First-principles data

1. Ni (Fm-3m), (111) surface, 12.0 Å film: LDA net magnetic moment μ 0.64 μB per atom
2. Sr2Ir4CuSb3 (P-4m2): r²SCAN unit cell dimension a 4.368 angstrom, cell length c 10.96 angstrom, ρ_calc 10.90 g cm⁻³, mean NN distance 2.748 angstrom, mean Sr–neighbor distance (16 nearest neighbors) 3.428 angstrom
3. LiSbS(010) surface (P2₁/m, #11), d_slab = 19.6 Å: HSE06 (remark: doubtful: the cells may differ in a second way, such as a distortion that only some of them made, so their differences needn't come from the stated change) surface energy σ 0.45 J m-2
4. Ca₃PdAl₃Ge₂ (P-62m, #189): PBEsol ΔH_f -0.68 eV per atom
5. GaAl₃B₂As₆ (P3m1, #156), Sn-on-As substitution (site 6 of 6), 1 in every 18 substituted: PBEsol computed energy gap between occupied and unoccupied states 0.000 eV
6. ZrTiN₂ (P4mm, #99), C-on-N substitution (site 1 of 8), doped with 12.5% carbon: HSE06 density of states N(E) averaged over approximately E_F ± 0.4 eV 0.319 states/eV per atom
7. Pu₃Al (P4mm, #99): r²SCAN density of states N(E) averaged over approximately E_F ± 0.4 eV 1.347 states/eV per atom, largest atomic spin magnetic moment 4.462 μB
8. Au₅Sn (R32, #155), Re-on-Au substitution (next to 10 Au and 2 Sn), 1 in every 20 substituted: HSE06 density of states N(E) averaged over approximately E_F ± 0.4 eV 0.313 states/eV per atom
9. LaRh₂P₂ (I4/mmm, #139), neutral Rh vacancy (5-fold site), 30-atom supercell, elemental reference states: BEEF-vdW (remark: doubtful: it includes the strain energy of another functional's geometry) formation enthalpy 2.02 eV
10. YZrAs (I4/mmm, #139), neutral Zr vacancy, 30-atom supercell, elemental reference states: HSE06 (remark: doubtful: it includes the strain energy of another functional's geometry) formation enthalpy 0.48 eV
11. KLiRhF₆ (P312, #149): HSE06 largest atomic spin magnetic moment 0.571 μB
12. TlHgInCl₆ (P312, #149), neutral Li in an interstitial position, 27 atoms per supercell: AM05 (remark: doubtful: the moment doesn't fit the electron count, so bands are partly filled on this k-mesh) total spin magnetic moment of the cell 0.750 μB, largest atomic spin magnetic moment 0.097 μB